First-principles data

Within optB88-vdW//rev-vdW-DF2, the reaction NH3* → NH2* + H* on Ir(111) precovered with 7.8 CO per nm² (1.03 nm² cell) (remark: the same calculation in rev-vdW-DF2 missed its lab check on clean surfaces' barriers; the layer rearranges into a higher form than its reference, and a lower one may exist) is found to have a reaction barrier measured from the adsorbed reactant of 1.42 eV, an E$_{a}$,rev (from separately adsorbed products) of 0.99 eV, an apparent activation energy relative to the gas-phase reactant of 0.51 eV and a transition-state energy relative to that on the clean surface, both referenced to the gas phase of 0.46 eV. Within RPBE//rev-vdW-DF2, the reaction HCOOH* → CHOH* + O* on Rh(211) precovered with 1.7 (EtCp) per nm² (1.78 nm² cell) is found to have a reaction barrier measured from the adsorbed reactant of 1.11 eV and an E$_{a}$,rev (from separately adsorbed products) of 1.42 eV. the reaction CH3CH2I* → C2H5* + I* on Mo(110) precovered with 5.3 Br per nm² (1.12 nm² cell) was studied in r²SCAN+rVV10//rev-vdW-DF2 (remark: the same calculation in rev-vdW-DF2 missed its lab check on clean surfaces' barriers; the layer rearranges into a higher form than its reference, and a lower one may exist), where its reaction barrier measured from the adsorbed reactant equals 0.57 eV, its E$_{a}$,rev (from separately adsorbed products) equals 1.97 eV and its transition-state energy relative to that on the clean surface, both referenced to the gas phase equals 0.83 eV. Within optB88-vdW//rev-vdW-DF2, the reaction HCOOH* → HCOO* + H* on Ru(0001) precovered with 1.9 chd per nm² (1.59 nm² cell, chd: 1,3-cyclohexadiene) (remark: the same calculation in rev-vdW-DF2 missed its lab check on clean surfaces' barriers) is found to have a reaction barrier measured from the adsorbed reactant of 0.20 eV and an E$_{a}$,rev (from separately adsorbed products) of 1.26 eV.